Calculations on Ta2 Te8 V1 W1 in P3m1, no. 156 (+0.8% biaxial strain in the (0001) plane) with r2SCAN+rVV10 yield an average volume per atom of 27.2 Å^3/atom.

With DFT-r2SCAN, we obtain for LuVO3 in Pnma (at 5 GPa) a maximum local spin moment of 1.836 μ_B. Measurements on LuVO3 (distorted perovskite, Pnma) at ambient pressure find an ordered moment of 1.18 μB (for V, 4.2 K, neutron diffraction).

With DFT-HSE06, we obtain for Ag1 Ga1 Se2 in P4₂/m, no. 84 (on the lattice of AuGaSe2) a strong-absorption onset (α = 10 μm⁻¹) of 4.009 eV, a reflectivity at 589 nm of 13.36 %, a n at 589 nm of 2.152, an imaginary refractive index (589 nm) of 0.000, a n at 193 nm of 2.222 and an imaginary refractive index (193 nm) of 1.535. As measured, unstrained Ag1 Ga1 Se2 (chalcopyrite, I-42d) has a refractive index of 2.57.

Calculations on Al1 Te2 in P1̄, no. 2 with HSE12s yield a calculated energy gap of 0.92 eV.